GaSb (space group F-43m) doped with Se to 1.1×10²¹ cm⁻³ (6.25% substitution of Sb), ordered doping with neutral centers, lattice parameters constrained to undoped r2SCAN+rVV10 values, excluding spin-orbit coupling / TASK on r2SCAN geometries (remark: the same calculation in HSE06 missed its lab check) / theoretical change in the band gap (undoped host with as many electrons in jellium) -0.013 eV
V-doped SiGe (F-43m, 7.3×10²⁰ cm⁻³, 3.12% of Ge sites substituted), long-range-ordered alloy, regularly spaced neutral dopants, constrained to the pristine r2SCAN cell, no SO coupling / HSE06 on r2SCAN geometries (remark: this method missed its lab check) / theoretical change in the band gap (undoped host with as many holes in jellium) -0.006 eV / optical effective mass (undoped host with as many holes in jellium) 0.321 m_e / unscreened plasma energy (undoped host with as many holes in jellium) 1.77 eV
F_O-doped TiO2 anatase (I41/amd) at 3.12% O-site occupancy (1.8×10^21 cm^-3), periodically repeated neutral dopants, lattice constants fixed at the undoped r2SCAN values, no SOC / HSE06 on r2SCAN geometries (remark: this method missed its lab check) / theoretical change in the band gap (undoped host with as many electrons in jellium) -0.060 eV / optical effective mass (undoped host with as many electrons in jellium) 0.952 m_e / unscreened plasma energy (undoped host with as many electrons in jellium) 1.63 eV
GaAlAs2 (space group P-4m2) in which Be replaces 6.25% of the Ga atoms (6.8×10²⁰ cm⁻³), long-range-ordered alloy, regularly spaced neutral dopants, constrained to the pristine r2SCAN cell, no SO coupling / TASK on r2SCAN geometries (remark: the same calculation in HSE06 missed its lab check) / theoretical change in the band gap (undoped host with as many holes in jellium) 0.015 eV / optical effective mass (undoped host with as many holes in jellium) 0.481 m_e / unscreened plasma energy (undoped host with as many holes in jellium) 1.40 eV
In2O3:F (Ia-3, [F] = 4.8×10²⁰ cm⁻³, 1.04% of O sites), periodically repeated neutral dopants, lattice constants fixed at the undoped r2SCAN values, no SOC / LAK on r2SCAN geometries (remark: the same calculation in HSE06 missed its lab check) / theoretical change in the band gap (undoped host with as many electrons in jellium) -0.002 eV / rise of the absorption edge (undoped host with as many electrons in jellium) 0.820 eV / optical effective mass (undoped host with as many electrons in jellium) 0.334 m_e / unscreened plasma energy (undoped host with as many electrons in jellium) 1.40 eV
GaAlAs2 (space group P-4m2) in which Cd replaces 6.25% of the Ga atoms (6.8×10²⁰ cm⁻³), long-range-ordered alloy, regularly spaced neutral dopants, constrained to the pristine r2SCAN cell, no SO coupling / HSE06 on r2SCAN geometries (remark: this method missed its lab check) / theoretical change in the band gap (undoped host with as many holes in jellium) -0.014 eV / rise of the absorption edge (undoped host with as many holes in jellium) 0.247 eV / optical effective mass (undoped host with as many holes in jellium) 0.468 m_e / unscreened plasma energy (undoped host with as many holes in jellium) 1.42 eV
BP (space group F-43m) doped with Te to 2.7×10²¹ cm⁻³ (6.25% substitution of P), periodically repeated neutral dopants, lattice constants fixed at the undoped r2SCAN values, no SOC / r2SCAN meta-GGA (remark: the same calculation in HSE06 missed its lab check) / theoretical change in the band gap (undoped host with as many electrons in jellium) -0.020 eV / optical effective mass (undoped host with as many electrons in jellium) 0.443 m_e / unscreened plasma energy (undoped host with as many electrons in jellium) 2.89 eV
anatase-phase TiO2 (space group I41/amd) with 3.12% of the Ti atoms replaced by Ta (9.1×10²⁰ cm⁻³), periodically repeated neutral dopants, lattice constants fixed at the undoped r2SCAN values, no SOC / r2SCAN meta-GGA (remark: the same calculation in HSE06 missed its lab check) / theoretical change in the band gap (undoped host with as many electrons in jellium) 0.042 eV / optical effective mass (undoped host with as many electrons in jellium) 0.880 m_e / unscreened plasma energy (undoped host with as many electrons in jellium) 1.20 eV